First-principles data

Ta(NtBu)(NEt2)3 adsorbed on hydroxylated α-Al2O3(0001), with 15.3 bridging OH per nm² (coverage 0.73 per nm², intact) was studied in rev-vdW-DF2//r2SCAN+rVV10 (remark: not checked against measurements), where its binding energy to the surface (negative if bound) equals -1.05 eV.

The reaction HfCl4 → HfCl3* + Cl* at a full inhibitor layer of benzenethiol (bound by PhSH → C6H5* + S* + ½ H2; 1.9 per nm²), less one molecule per cell, on pristine Ru(0001) (1.57 nm² surface unit cell) was studied in optB88-vdW//r2SCAN+rVV10 (remark: not checked against measurements), where its transition-state level, with the zero of energy at the separated reactants equals -2.09 eV, its barrier height measured from the adsorbed state equals 0.28 eV, its ΔETS, inhibited minus uninhibited surface, each at its best site equals 0.16 eV and its E(adsorbed products) − E(separated reactants) equals -2.44 eV.